Formula; Space group; Theory; Remark; Formation energy [eV/atom]
BaCuSnSe4; I4mm, no. 107; DFT-PBEsol; -; -0.51
SrAl2HfO6; Imm2; AM05; doubtful: it includes the strain energy of another functional's geometry; -3.21
TlGaSeTe; R3m; PET-OMAD-S+D3(BJ) (machine-learned potential); -; -0.19
TaTiW2; Pmmm, no. 47; DFT (r2SCAN); -; 0.00
Pd2Pt2GeSi3; Pm; r2SCAN+rVV10; doubtful: it includes the strain energy of another functional's geometry; -0.57
CuSi4; Ccce; DFT-PBEsol; -; 0.18
Sc2AlP3; P-6m2, no. 187; PET-OMat-S (machine-learned potential); -; -0.97
Sc2AlBi3; P-6m2, no. 187; PBE+rVV10L; doubtful: it includes the strain energy of another functional's geometry; -0.27
V3Au2Zn; I-42d, no. 122; DFT-PBE; -; 0.15
TaNbO5; Cm, no. 8; MACE-MPA-0 (machine-learned potential); -; -2.88
InGaAlSb3; P3m1, no. 156; DFT-PBE; -; -0.14
NbReS2Se2; P-6m2, no. 187; PET-OMat-S (machine-learned potential); doubtful: it includes the strain energy of another functional's geometry; -0.51
SrCaCd4Sb4; C2/m, no. 12; PET-OMAD-S (machine-learned potential); -; -0.48
Ge3SiC2; P3m1, no. 156; DFT-PBEsol; -; 1.27
Zr2Rh4AlSb; R-3m; WC; doubtful: it includes the strain energy of another functional's geometry; -0.83
Mg2Cl3Br; P3m1, no. 156; r2SCAN+D3(BJ); -; -2.14
In3Al5P8; Cm; DFT-PBEsol; -; -0.43
InGa3S4; P3m1, no. 156; r2SCAN+rVV10; -; -0.77
MgZn3F8; Immm, no. 71; DFT-PBEsol; -; -2.60
SrSc2ZrO6; R32; DFT-PBEsol; -; -3.33
Zn2CdHgS4; P-42m, no. 111; PET-OMat-S (machine-learned potential); -; -0.58
SnGeO2; Cmc2_1, no. 36; DFT (LDA); doubtful: it includes the strain energy of another functional's geometry; -1.31
Na2TaNbO6; P4/mmm, no. 123; optB88-vdW; -; -2.96
Sr2TiNbO6; P4/mmm; PW91; doubtful: it includes the strain energy of another functional's geometry; -3.07
Cd4SSe2Te; C2/m, no. 12; DFT-PBEsol; -; -0.42
Ge7C; P3m1; SCAN; doubtful: it includes the strain energy of another functional's geometry; 0.36
Sr2Hg4TlIn; R-3m, no. 166; LAK; doubtful: it includes the strain energy of another functional's geometry; -0.16
Au3Mg2; P-3m1, no. 164; SevenNet-0 (machine-learned potential); -; -0.46
NbCrP; Pnma, no. 62; DFT-PBE; -; -0.73
Ca2LaNbO6; Pmm2, no. 25; MACE-MPA-0 (machine-learned potential); -; -3.02
PbSiCSn; R3m, no. 160; SevenNet-0 (machine-learned potential); doubtful: it includes the strain energy of another functional's geometry; 0.36
orthorhombic antiperovskite Ca3NAs; -; PBE+D3; doubtful: it includes the strain energy of another functional's geometry; -1.19